Simulation summary

compound & space group & functional & volume [A^3/atom] \\
\hline
LaCu3Ti4O12 & Im-3 & r2SCAN+U & 10.4 \\